When TiWCN (Pmm2) is calculated with PET-MAD-S 1.6 (machine-learned potential), the Hill-averaged shear modulus GH is 221.7 GPa, the Young's modulus E in the Hill approximation is 526.6 GPa, the isotropic Poisson ratio (VRH) is 0.188, the isotropic aggregate VP is 7.413 km/s, the transverse wave speed cT in a polycrystalline solid is 4.597 km/s and the Debye temperature (elastic) is 695.8 K.

We ran PBE+D3(BJ) on BAlN₂ (P4̄m2) (-0.5% equibiaxial strain in (001)) and found that its elastic strain energy is 0.680 meV/atom and its average in-plane normal stress (+ tensile, − compressive) is -2.514 GPa.